- Y₄Sb₂Te (space group I4̄2d): r2SCAN+rVV10 electrons per atom (filled shells, Te 5s) 1.6, band centre from the Fermi level (filled shells, Te 5s) -12.71 eV, electrons per atom (filled shells, Te 5p) 4.4, band centre from the Fermi level (filled shells, Te 5p) -4.49 eV